We ran r2SCAN+rVV10 on rutile TiO2 with 2 B for Ti and 1 O vacancy in 8 formula units (lowest arrangement found, stress-free, space group P1) (remark: not checked against measurements; the rutile cell is probably only metastable) and found that its effective coordination number of B is 3, its largest displacement of B from its ideal site is 1.09 Å and its largest displacement of O from its ideal site is 0.39 Å.

We ran r2SCAN+rVV10 on B:HfO$_2$ in the non-polar Pbcn phase, with B on 12.5% of cation sites and compensating V_O on 3.12% of O sites (zero pressure, one Hf$_{28}$B$_4$O$_{62}$ SQS) and found that its effective coordination number of B is 3.0, its mean bond length of B is 1.401 Å, its effective coordination number of Hf is 5.5, its mean bond length of Hf is 2.065 Å, its effective coordination number of O is 2.4 and its mean bond length of O is 1.929 Å.